Calculated properties

According to DFT-PBE, Hf₃ZrSiCN₂ (space group P1) (2 + 2 superlattice) has a volume per atom of 14 Å^3/atom.
At the GFN1-xTB (tight binding) level, MoWSSe₃ (space group P3m1) (1 + 1 superlattice) shows a conduction-band effective mass of 0.93 m₀.
According to PBE+D3(BJ), a sheet of VTe2 (two layers, parallel, Te over a deeper Te) has a magnetic moment of 0.2 μB per atom.
According to r²SCAN+D3(BJ), a sheet of BiSbSeTe2 (remark: doubtful) has an electron affinity χ of 4.3 eV.